DFT results

| compound | space group | case | theory | remark | result |
|---|---|---|---|---|---|
| monoclinic HfO2 | P21/c | (010) surface, 7.7 Å film | DFT (PBEsol) | - | avg. NN distance r_NN 2.001 Å; film thickness t from the outermost nuclear positions 6.720 Å; shortest interatomic distance 1.906 Å |
| SnSSe | #156 | atomically thin sheet, 4-layer-thick film | r2SCAN+D3(BJ) | doubtful | EA 5.6 eV |